At the HSE06+D3(BJ) level, a substitutional Cu impurity at the Ta site (Cu_Ta) in 2H-TaSe2 (#194) (1 out of 8) (remark: doubtful: it includes the strain energy of another functional's geometry) shows a substitution energy of 3.19 eV.
At the DFT (LDA) level, a substitutional Se impurity at the Te site (Se_Te) (next to 3 Sc) in Sc2GeSb2Te7 (#164) (1 out of 21) (remark: doubtful: it includes the strain energy of another functional's geometry) shows a substitution energy of -0.63 eV.
At the DFT (r2SCAN) level, a neutral Ge vacancy defect (Vac_Ge) (next to 5 Ge, 4 Nb and 1 Ti) in TiNb2Ge6 (#21) (36 atoms per supercell, pure elements as reference) shows a defect formation energy of 1.83 eV.
According to rSCAN, a neutral N vacancy defect (Vac_N) (site 5 of 6) in Sc5Al3N8 (#99) (32 atoms per supercell, pure elements as reference) (remark: doubtful: it includes the strain energy of another functional's geometry) has a defect formation energy of 4.41 eV.
At the hybrid DFT (HSE06) level, a substitutional Zr impurity at the Y site (Zr_Y) in MgYRh (#157) (1 out of 9) shows a density of states within about 0.4 eV of the Fermi level of 0.485 states/eV per atom.
According to DFT (r2SCAN), a substitutional Nb impurity at the Ta site (Nb_Ta) in ZrTiTa2Si8 (#5) (1 out of 6) has a substitution energy of -0.42 eV.
At the hybrid DFT (HSE06) level, a neutral Cu vacancy defect (Vac_Cu) in TiRhCuSn (#216) (32-atom simulation cell) shows a calculated widest gap near the Fermi level of 0.328 eV and a calculated gap between filled and empty levels of 0.000 eV.
At the rigid-ion Morse (force field) level, the (110) ZrGeO4 surface (#141) (d_slab = 4.7 Å) shows a surface energy of 1.94 J/m².
At the hybrid DFT (HSE06) level, a substitutional Co impurity at the Mg site (Co_Mg) in Mg6Si2N (#225) (1 out of 48) (remark: doubtful: it includes the strain energy of another functional's geometry) shows a substitution energy of 0.91 eV.
At the DFT (PBEsol) level, MgSc4PtCu2 (#166) shows a density of states within about 0.2 eV of the Fermi level of 0.788 states/eV per atom, a shear modulus (Hill average) of 35.21 GPa, a Young's modulus (Hill average) of 93.32 GPa, an elastic constant C11 of 146.3 GPa, an elastic constant C12 of 70.95 GPa and an elastic constant C13 of 54.24 GPa.
According to HLE17, A15 Cr3Si has a density of states within about 0.4 eV of the Fermi level of 0.772 states/eV per atom.
According to MACE-MPA-0 (machine-learned potential), ScGaAl2O6 (#164) has a volume of 10.3 Å³ per atom.
At the DFT (r2SCAN) level, the (11-20) PtNi2Cu3 surface (#156) (d_slab = 6.5 Å) (remark: doubtful) shows a surface energy of 1.96 J/m².
According to r2SCAN+SOC, neutral Mg on the Rh site (Mg_Rh) in Mg2RhAu (#123) (32 atoms per supercell, pure elements as reference) (remark: doubtful: it includes the strain energy of another functional's geometry) has a defect formation energy of 1.21 eV.
At the HISS level, the (010) Ga2SeTe2 surface (#9) (d_slab = 7.0 Å) shows an ionization potential of 5.26 eV.
According to DFT (PBEsol), cubic SrTiO3 (Pm-3m) has a bulk modulus of 186 GPa. In experiments on it, the bulk modulus is 176 GPa (tausonite, powder, isothermal, static compression).
At the r2SCAN+D4 level, the (010) surface of Al2Cu (P21/m) (7.0 Å film) shows a surface energy of 1.28 J/m².
At the LAK level, a neutral Ca-on-Pt antisite in CaMg2Pt (Pnma) (32-atom cell, from the pure elements) (remark: doubtful: it includes the strain energy of another functional's geometry) shows a defect formation energy of 4.72 eV.
According to DFT (r2SCAN), the (100) surface of RbCaCl3 (I4/mcm) (7.4 Å film) has a mean distance to the nearest neighbour of 2.778 Å, a distance between the film's outermost nuclei of 6.505 Å and a shortest distance between two atoms of 2.590 Å.
According to hybrid DFT (HSE06), a substitutional Zr impurity at the Ir site (Zr_Ir) in IrSn2 (#225) (1 out of 8) has a density of states within about 0.4 eV of the Fermi level of 0.331 states/eV per atom.
At the HSE06+D3(BJ) level, As2S2O (#5) shows a calculated band gap of 2.14 eV.
At the DD-RSH-CAM+SOC level, a substitutional P impurity at the N site (P_N) in La4N2Se3 (#15) (1 out of 8) shows a calculated widest gap near the Fermi level of 2.108 eV and a calculated gap between filled and empty levels of 2.108 eV.
According to WC, the (11-20) Co4NiCu2 surface (#160) (d_slab = 3.7 Å) (remark: doubtful) has a spin polarisation near the Fermi level of -71.62 %.
At the hybrid DFT (HSE06) level, the neutral H interstitial (H_i) in LaPbSbO6 (#149) (27-atom simulation cell) shows a calculated widest gap near the Fermi level of 1.899 eV, a calculated gap between filled and empty levels of 0.775 eV, a net spin moment of the cell of 1 μB and a largest spin moment on one atom of 0.212 μB.
At the DFT (r2SCAN) level, KCNSe (#57) shows an energy of formation of -0.45 eV per atom.
At the optPBE-vdW level, a substitutional P impurity at the Se site (P_Se) (site 4 of 4) in Pt4SSe4Te3 (#1) (1 out of 8) (remark: doubtful: it includes the strain energy of another functional's geometry) shows a substitution energy of 0.27 eV.
According to hybrid DFT (HSE06), a substitutional As impurity at the S site (As_S) in Ag2HgSnS2Se2 (#5) (1 out of 8) (remark: doubtful: it includes the strain energy of another functional's geometry) has a substitution energy of 1.38 eV.
At the HSEsol level, NbIr3 (#221) shows a density of states within about 0.4 eV of the Fermi level of 0.247 states/eV per atom.
According to DD-RSH-CAM, a neutral O vacancy (site 3 of 4) in ZnTiNb2O8 (P2) (24-atom cell) has a calculated widest gap near the Fermi level of 3.024 eV and a calculated gap between filled and empty levels of 1.809 eV.
At the DFT (r2SCAN) level, a substitutional Cd impurity at the Tl site (Cd_Tl) in Na2AgTlCl6 (#146) (1 out of 4) (remark: doubtful) shows a net spin moment of the cell of 0.250 μB and a largest spin moment on one atom of 0.037 μB.
According to rev-vdW-DF2, a substitutional Au impurity at the Pt site (Au_Pt) (13-fold site) in Mg5Pt6Al (#71) (1 out of 12) has a density of states within about 0.4 eV of the Fermi level of 0.229 states/eV per atom.
According to hybrid DFT (HSE06), a (001) film of La3Ni3Ge2 (slab thickness of about 8 Å, surface indexed in the ordered cell) has a work function of 3.41 eV.